Simulation summary

Crystal & Space group & Functional & Result \\
\hline
KNaAl$_{2}$Br$_{8}$ & R$\bar{3}$, #148 & r²SCAN+rVV10 & mean K Bader volume 25.3 Å³; mean Na Bader volume 9.8 Å³; mean Al Bader volume 5.3 Å³; mean Br Bader volume 40.9 Å³ \\
Fr$_{2}$Cu$_{2}$HfSe$_{4}$ & C222, #21 & r²SCAN+rVV10 & mean Fr Bader volume 39.0 Å³; mean Cu Bader volume 15.7 Å³; mean Hf Bader volume 14.7 Å³; mean Se Bader volume 33.5 Å³ \\
Al2Ti5N3 & R-3m & r2SCAN & mean Al Bader volume 20.7 Å³; mean Ti Bader volume 9.7 Å³; mean N Bader volume 11.2 Å³ \\
Ti2MoFe & Pmma & r2SCAN & mean Ti Bader volume 10.4 Å³; mean Mo Bader volume 20.6 Å³; mean Fe Bader volume 17.3 Å³ \\
Mg2CoIrGe2 & Ibam & r2SCAN & mean Mg Bader volume 6.3 Å³; mean Co Bader volume 13.9 Å³; mean Ir Bader volume 22.2 Å³; mean Ge Bader volume 24.6 Å³ \\
Rb$_{3}$AsF$_{6}$ & R3, #146 & r2SCAN & mean Rb Bader volume 27.0 Å³; mean As Bader volume 12.8 Å³; mean F Bader volume 17.0 Å³ \\
Tl$_{3}$SmY$_{2}$Se$_{6}$ & C2/m, #12 & r²SCAN+rVV10 & mean Tl Bader volume 30.6 Å³; mean Sm Bader volume 18.6 Å³; mean Y Bader volume 15.3 Å³; mean Se Bader volume 34.3 Å³ \\
C$_{18}$H$_{18}$Cl$_{2}$N$_{2}$O$_{2}$ & P$\bar{1}$, #2 & r²SCAN+rVV10 & mean C Bader volume 10.3 Å³; mean H Bader volume 5.3 Å³; mean O Bader volume 16.9 Å³; mean N Bader volume 14.1 Å³; mean Cl Bader volume 29.3 Å³ \\
MgInBi & Pnma, #62 & r²SCAN+rVV10 & mean Mg Bader volume 8.3 Å³; mean In Bader volume 30.4 Å³; mean Bi Bader volume 45.4 Å³ \\
Zr2NiIr & Amm2 & r2SCAN & mean Zr Bader volume 13.9 Å³; mean Ni Bader volume 18.2 Å³; mean Ir Bader volume 24.4 Å³ \\
Ba$_{3}$Cu$_{2}$RuO$_{9}$ & C2/m, #12 & r²SCAN+U & mean Ba Bader volume 20.9 Å³; mean Cu Bader volume 8.5 Å³; mean Ru Bader volume 8.8 Å³; mean O Bader volume 12.0 Å³ \\
BaSnVF6 & P1 & r²SCAN+U & mean Ba Bader volume 23.7 Å³; mean Sn Bader volume 20.9 Å³; mean V Bader volume 10.2 Å³; mean F Bader volume 13.8 Å³ \\